According to rev-vdW-DF2 on r2SCAN+rVV10 geometries, one HCl molecule in BPSG with an atomic ratio B:P:Si = 3:2:14 (modeled as Si28B6P4O75) (one amorphous cell, at its Si7B2O9 ring bottleneck, nearest atom 2.1 Å from the center in the gas-free matrix, minimum penetrant–matrix distance H–O 1.95 Å) (remark: not checked against measurements; the glass is a bond-switching model; for the intact gas, which may also react with the glass; the top is approximate, as no saddle converged) has a gas permeation barrier, taken as the maximum insertion energy along the easiest path through the glass with respect to the free gas of 0.58 eV and a diffusion barrier (highest point on the lowest-barrier path through the glass, relative to the lowest-energy site) of 1.08 eV.
At the PBE0-D3(BJ) on r2SCAN+rVV10 geometries level, one Ar atom in amorphous HfO2 (at one cell's bottleneck, in a ring of 4 Hf and 4 O atoms, centred 2.03 Å from the nearest atom of the undisturbed glass, closest contact Ar to O 2.41 Å) (remark: not checked against measurements; a learned potential made the glass; bonds of the glass change; a lower path may be missing) shows a gas permeation barrier, taken as the maximum insertion energy along the easiest path through the glass with respect to the free gas of 4.24 eV and a diffusion barrier (highest point on the lowest-barrier path through the glass, relative to the lowest-energy site) of 2.75 eV.
According to r2SCAN on r2SCAN+rVV10 geometries, one Ar atom in amorphous Si3N4 (at one cell's bottleneck, in a ring of 6 Si and 6 N atoms, centred 1.08 Å from the nearest atom of the undisturbed glass, closest contact Ar to Si 2.13 Å) (remark: not checked against measurements; a learned potential made the glass; bonds of the glass change) has a gas permeation barrier, taken as the maximum insertion energy along the easiest path through the glass with respect to the free gas of 7.45 eV and a diffusion barrier (highest point on the lowest-barrier path through the glass, relative to the lowest-energy site) of 6.16 eV.
According to r2SCAN on r2SCAN+rVV10 geometries, one NH3 molecule in Si40C44H60 model of a-SiC:H at 42 at% H (in the ring of 9 Si and 9 C atoms forming one cell's bottleneck, centred 1.63 Å from the nearest atom of the undisturbed network, closest approach 1.81 Å (H to H)) (remark: not checked against measurements; the glass is a bond-switching model) has a gas permeation barrier, taken as the maximum insertion energy along the easiest path through the glass with respect to the free gas of 1.49 eV and a diffusion barrier (highest point on the lowest-barrier path through the glass, relative to the lowest-energy site) of 1.76 eV.
According to r2SCAN+rVV10, one Cl2 molecule in SiO2 glass (one amorphous cell, at its Si8O8 ring bottleneck, nearest atom 2.08 Å from the center in the gas-free matrix, minimum penetrant–matrix distance Cl–O 2.78 Å) (remark: not checked against measurements; a learned potential made the glass) has a gas permeation barrier, taken as the maximum insertion energy along the easiest path through the glass with respect to the free gas of 1.17 eV, a diffusion barrier (highest point on the lowest-barrier path through the glass, relative to the lowest-energy site) of 1.62 eV and a ZPE correction to the permeation barrier of 0.04 eV.
At the PBE0-D3(BJ) on r2SCAN+rVV10 geometries level, one He atom in amorphous AlN (at one cell's bottleneck, in a ring of 4 Al and 4 N atoms, centred 1.69 Å from the nearest atom of the undisturbed glass, closest contact He to Al 1.82 Å) (remark: not checked against measurements; a learned potential made the glass) shows a gas permeation barrier, taken as the maximum insertion energy along the easiest path through the glass with respect to the free gas of 2.10 eV and a diffusion barrier (highest point on the lowest-barrier path through the glass, relative to the lowest-energy site) of 1.55 eV.
At the PBE0-D3(BJ) on r2SCAN+rVV10 geometries level, one Kr atom in phosphorus-doped oxide (PSG) with 1 P per 8 Si (Si32P4O74 cell) (remark: not checked against measurements; the glass is a bond-switching model; in some cells the gas only turns or shifts at the saddle, or counted from a lower form of the glass) shows a median permeation activation energy E_P (5 cells, maximum along the most favorable pathway through the glass, measured from the free gas) of 1.54 eV and a median diffusion barrier over 5 cells (highest point on the lowest-barrier path through the glass, relative to the lowest-energy site) of 1.72 eV.
According to r2SCAN on r2SCAN+rVV10 geometries, one H2 molecule in a-C:H with 36 at.% H (modeled as C96H54) (remark: the same calculation in r2SCAN+rVV10 missed its lab check on average over such films; the glass is a bond-switching model) has a median permeation activation energy E_P (5 cells, maximum along the most favorable pathway through the glass, measured from the free gas) of 0.72 eV and a median diffusion barrier over 5 cells (highest point on the lowest-barrier path through the glass, relative to the lowest-energy site) of 0.76 eV.
According to rev-vdW-DF2 on r2SCAN+rVV10 geometries, one He atom in hydrogen-free a-SiOC containing 9 at.% carbon (Si42C10O64 cell) (one amorphous cell, at its Si12C1O11 ring bottleneck, nearest atom 2.86 Å from the center in the gas-free matrix, minimum penetrant–matrix distance He–O 2.87 Å) (remark: not checked against measurements; the glass is a bond-switching model; the top is approximate, as no saddle converged) has a gas permeation barrier, taken as the maximum insertion energy along the easiest path through the glass with respect to the free gas of -0.03 eV and a diffusion barrier (highest point on the lowest-barrier path through the glass, relative to the lowest-energy site) of 0.03 eV.
At the rev-vdW-DF2 on r2SCAN+rVV10 geometries level, one HCl molecule in p-OSG (SiCOH) with 2 CH3 per 3 Si (cell composition Si27C18O45H54) (remark: not checked against measurements; the glass is a bond-switching model; in some cells a lower path may be missing, or the top is approximate, as no saddle converged, or the gas only turns or shifts at the saddle) shows a median permeation activation energy E_P (5 cells, maximum along the most favorable pathway through the glass, measured from the free gas) of -0.22 eV and a median diffusion barrier over 5 cells (highest point on the lowest-barrier path through the glass, relative to the lowest-energy site) of 0.21 eV.
According to rev-vdW-DF2 on r2SCAN+rVV10 geometries, one Ne atom in hydrogenated amorphous silicon, with 10% H (modelled as H12Si108) (at one cell's bottleneck, in a ring of 16 Si atoms, centred 1.38 Å from the nearest atom of the undisturbed glass, closest contact Ne to H 2.00 Å) (remark: not checked against measurements; a learned potential made the glass) has a gas permeation barrier, taken as the maximum insertion energy along the easiest path through the glass with respect to the free gas of 1.00 eV and a diffusion barrier (highest point on the lowest-barrier path through the glass, relative to the lowest-energy site) of 0.97 eV.
According to PBE0-D3(BJ) on r2SCAN+rVV10 geometries, one N2 molecule in amorphous Si4O5N2 (at one cell's bottleneck, in a ring of 6 Si, 3 N and 3 O atoms, centred 2.06 Å from the nearest atom of the undisturbed glass, closest contact N to N 2.38 Å) (remark: not checked against measurements; a learned potential made the glass) has a gas permeation barrier, taken as the maximum insertion energy along the easiest path through the glass with respect to the free gas of 2.64 eV and a diffusion barrier (highest point on the lowest-barrier path through the glass, relative to the lowest-energy site) of 2.71 eV.
At the rev-vdW-DF2 on r2SCAN+rVV10 geometries level, one H2O molecule in OSG (SiCOH) with one methyl group per three Si atoms (modeled as Si30C10O55H30) (one amorphous cell, at its Si13O13 ring bottleneck, nearest atom 1.35 Å from the center in the gas-free matrix, minimum penetrant–matrix distance H–O 1.80 Å) (remark: not checked against measurements; the glass is a bond-switching model; one of the path's saddles is unconfirmed, so the barrier may be too low; a lower path may be missing) shows a gas permeation barrier, taken as the maximum insertion energy along the easiest path through the glass with respect to the free gas of 0.07 eV and a diffusion barrier (highest point on the lowest-barrier path through the glass, relative to the lowest-energy site) of 0.49 eV.
At the PBE0-D3(BJ) on r2SCAN+rVV10 geometries level, one CH4 molecule in amorphous SiOCN (hydrogen content 11 at.%, cell composition Si40O40N18C10H14) (one amorphous cell, at its Si7N2O5 ring bottleneck, nearest atom 1.83 Å from the center in the gas-free matrix, minimum penetrant–matrix distance H–O 1.96 Å) (remark: not checked against measurements; the glass is a bond-switching model) shows a gas permeation barrier, taken as the maximum insertion energy along the easiest path through the glass with respect to the free gas of 2.94 eV and a diffusion barrier (highest point on the lowest-barrier path through the glass, relative to the lowest-energy site) of 3.36 eV.
According to rev-vdW-DF2 on r2SCAN+rVV10 geometries, one Kr atom in hydrogenated amorphous silicon nitride (SiN:H) with 20% H (modelled as Si44N62H26) (remark: not checked against measurements; the glass is a bond-switching model) has a median permeation activation energy E_P (5 cells, maximum along the most favorable pathway through the glass, measured from the free gas) of 4.06 eV and a median diffusion barrier over 5 cells (highest point on the lowest-barrier path through the glass, relative to the lowest-energy site) of 3.23 eV.
According to rev-vdW-DF2 on r2SCAN+rVV10 geometries, one He atom in GeS2 glass (remark: not checked against measurements; a learned potential made the glass; in some cells a lower path may be missing) has a median permeation activation energy E_P (5 cells, maximum along the most favorable pathway through the glass, measured from the free gas) of 0.25 eV and a median diffusion barrier over 5 cells (highest point on the lowest-barrier path through the glass, relative to the lowest-energy site) of 0.29 eV.
According to r2SCAN+rVV10, one CH4 molecule in amorphous SiBCN with 8% H (modelled as Si28B24N54C8H10) (at one cell's bottleneck, in a ring of 7 Si, 2 B and 9 N atoms, centred 1.58 Å from the nearest atom of the undisturbed glass, closest contact H to H 1.57 Å) (remark: not checked against measurements; the glass is a bond-switching model; for the intact gas, which may also react with the glass) has a gas permeation barrier, taken as the maximum insertion energy along the easiest path through the glass with respect to the free gas of 0.75 eV, a diffusion barrier (highest point on the lowest-barrier path through the glass, relative to the lowest-energy site) of 1.16 eV and a ZPE correction to the permeation barrier of 0.11 eV.
At the r2SCAN+rVV10 level, one H2O molecule in organosilicate glass (SiCOH) with one methyl group to each Si (modelled as Si22C22O33H66) (at one cell's bottleneck, centred 1.41 Å from the nearest atom of the undisturbed glass, closest contact H to O 2.10 Å) (remark: not checked against measurements; the glass is a bond-switching model) shows a gas permeation barrier, taken as the maximum insertion energy along the easiest path through the glass with respect to the free gas of 0.01 eV, a diffusion barrier (highest point on the lowest-barrier path through the glass, relative to the lowest-energy site) of 0.49 eV and a ZPE correction to the permeation barrier of 0.08 eV.
At the rev-vdW-DF2 on r2SCAN+rVV10 geometries level, one Kr atom in 7 at.% F-doped silica glass (SiOF) modeled as Si36F8O68 (one amorphous cell, at its Si7O7 ring bottleneck, nearest atom 2.02 Å from the center in the gas-free matrix, minimum penetrant–matrix distance Kr–O 2.79 Å) (remark: not checked against measurements; the glass is a bond-switching model) shows a gas permeation barrier, taken as the maximum insertion energy along the easiest path through the glass with respect to the free gas of 1.26 eV and a diffusion barrier (highest point on the lowest-barrier path through the glass, relative to the lowest-energy site) of 1.54 eV.
According to r2SCAN+rVV10, one HCl molecule in amorphous organosilica (SiCOH) with a quarter of its siloxane linkages replaced by Si-CH2-Si (represented by Si32C16O48H32) (one amorphous cell, at its Si10C3O7 ring bottleneck, nearest atom 1.3 Å from the center in the gas-free matrix, minimum penetrant–matrix distance H–O 1.71 Å) (remark: not checked against measurements; the glass is a bond-switching model; the top is approximate, as no saddle converged) has a gas permeation barrier, taken as the maximum insertion energy along the easiest path through the glass with respect to the free gas of 1.11 eV, a diffusion barrier (highest point on the lowest-barrier path through the glass, relative to the lowest-energy site) of 1.62 eV and a ZPE correction to the permeation barrier of 0.07 eV.
According to r2SCAN on r2SCAN+rVV10 geometries, one He atom in Al3O3N glass (in the bottleneck ring (4 Al, 1 N, 3 O) of one supercell, centered 1.7 Å from the nearest atom of the undistorted network, nearest contact 1.87 Å (He–Al)) (remark: not checked against measurements; a learned potential made the glass) has a gas permeation barrier, taken as the maximum insertion energy along the easiest path through the glass with respect to the free gas of 1.93 eV and a diffusion barrier (highest point on the lowest-barrier path through the glass, relative to the lowest-energy site) of 1.54 eV.
At the PBE0-D3(BJ) on r2SCAN+rVV10 geometries level, one CO molecule in hydrogenated amorphous silicon carbon nitride (SiCN:H) with 39 at.% H (model composition Si36N22C28H54) (at one cell's bottleneck, in a ring of 12 Si, 5 C and 7 N atoms, centred 1.38 Å from the nearest atom of the undisturbed glass, closest contact C to H 2.02 Å) (remark: not checked against measurements; the glass is a bond-switching model; for the intact gas, which may also react with the glass) shows a gas permeation barrier, taken as the maximum insertion energy along the easiest path through the glass with respect to the free gas of 1.25 eV and a diffusion barrier (highest point on the lowest-barrier path through the glass, relative to the lowest-energy site) of 1.64 eV.
At the PBE0-D3(BJ) on r2SCAN+rVV10 geometries level, one He atom in Al2O3 glass (one amorphous cell, at its Al4O4 ring bottleneck, nearest atom 1.82 Å from the center in the gas-free matrix, minimum penetrant–matrix distance He–O 1.96 Å) (remark: not checked against measurements; a learned potential made the glass) shows a gas permeation barrier, taken as the maximum insertion energy along the easiest path through the glass with respect to the free gas of 1.94 eV and a diffusion barrier (highest point on the lowest-barrier path through the glass, relative to the lowest-energy site) of 1.89 eV.
At the r2SCAN on r2SCAN+rVV10 geometries level, one H2O molecule in amorphous SiO2 containing one OH for every six silicon atoms (simulated as Si36O75H6) (at the bottleneck of one simulation cell, centered 2.34 Å from the nearest atom of the unperturbed glass, shortest guest–host contact H···O 2.34 Å) (remark: not checked against measurements; the glass is a bond-switching model; a lower path may be missing) shows a gas permeation barrier, taken as the maximum insertion energy along the easiest path through the glass with respect to the free gas of -0.06 eV and a diffusion barrier (highest point on the lowest-barrier path through the glass, relative to the lowest-energy site) of 0.56 eV.
According to PBE0-D3(BJ) on r2SCAN+rVV10 geometries, one H2 molecule in amorphous SiO_x (x = 1.5) in a supercell of composition Si44O66 (one amorphous cell, at its Si6O6 ring bottleneck, nearest atom 2.23 Å from the center in the gas-free matrix, minimum penetrant–matrix distance H–O 2.46 Å) (remark: not checked against measurements; the glass is a bond-switching model) has a gas permeation barrier, taken as the maximum insertion energy along the easiest path through the glass with respect to the free gas of 0.28 eV and a diffusion barrier (highest point on the lowest-barrier path through the glass, relative to the lowest-energy site) of 0.45 eV.
At the r2SCAN on r2SCAN+rVV10 geometries level, one H2 molecule in amorphous SiO_x (x = 1.75) in a supercell of composition Si40O70 (one amorphous cell, at its Si8O7 ring bottleneck, nearest atom 2.58 Å from the center in the gas-free matrix, minimum penetrant–matrix distance H–O 2.63 Å) (remark: not checked against measurements; the glass is a bond-switching model) shows a gas permeation barrier, taken as the maximum insertion energy along the easiest path through the glass with respect to the free gas of 0.18 eV and a diffusion barrier (highest point on the lowest-barrier path through the glass, relative to the lowest-energy site) of 0.23 eV.
At the rev-vdW-DF2 on r2SCAN+rVV10 geometries level, one N2 molecule in Al2SiO5 glass (in the bottleneck ring (2 Al, 3 Si, 5 O) of one supercell, centered 1.59 Å from the nearest atom of the undistorted network, nearest contact 2.05 Å (N–Al)) (remark: not checked against measurements; a learned potential made the glass) shows a gas permeation barrier, taken as the maximum insertion energy along the easiest path through the glass with respect to the free gas of 3.41 eV and a diffusion barrier (highest point on the lowest-barrier path through the glass, relative to the lowest-energy site) of 2.60 eV.
According to PBE0-D3(BJ) on r2SCAN+rVV10 geometries, one N2 molecule in amorphous HfSiO4 (at one cell's bottleneck, in a ring of 1 Hf, 5 Si and 6 O atoms, centred 1.87 Å from the nearest atom of the undisturbed glass, closest contact N to O 2.42 Å) (remark: not checked against measurements; a learned potential made the glass) has a gas permeation barrier, taken as the maximum insertion energy along the easiest path through the glass with respect to the free gas of 1.80 eV and a diffusion barrier (highest point on the lowest-barrier path through the glass, relative to the lowest-energy site) of 1.79 eV.
At the r2SCAN on r2SCAN+rVV10 geometries level, one He atom in HfAl2O5 glass (one amorphous cell, at its Al4Hf2O6 ring bottleneck, nearest atom 1.55 Å from the center in the gas-free matrix, minimum penetrant–matrix distance He–O 2.06 Å) (remark: not checked against measurements; a learned potential made the glass) shows a gas permeation barrier, taken as the maximum insertion energy along the easiest path through the glass with respect to the free gas of 1.21 eV and a diffusion barrier (highest point on the lowest-barrier path through the glass, relative to the lowest-energy site) of 0.77 eV.
According to r2SCAN+rVV10, one Kr atom in amorphous BN with sp² bonding (at the migration bottleneck of one model cell, inside a ring containing 8 B and 8 N, centre 2.02 Å from the nearest atom of the guest-free glass, minimum guest–host distance 2.48 Å (Kr–B)) (remark: not checked against measurements; the glass is a bond-switching model) has a gas permeation barrier, taken as the maximum insertion energy along the easiest path through the glass with respect to the free gas of 2.72 eV, a diffusion barrier (highest point on the lowest-barrier path through the glass, relative to the lowest-energy site) of 2.44 eV and a ZPE correction to the permeation barrier of 0.02 eV.
At the PBE0-D3(BJ) on r2SCAN+rVV10 geometries level, one He atom in Si2N2O glass (remark: not checked against measurements; a learned potential made the glass) shows a median permeation activation energy E_P (5 cells, maximum along the most favorable pathway through the glass, measured from the free gas) of 0.88 eV and a median diffusion barrier over 5 cells (highest point on the lowest-barrier path through the glass, relative to the lowest-energy site) of 0.86 eV.